Simulation summary

crystal; space group; system; theory; electron affinity (EA) [eV]
NaHF2; Pnnm; (001) surface, 10.3 Å film; SCAN+rVV10; 1.2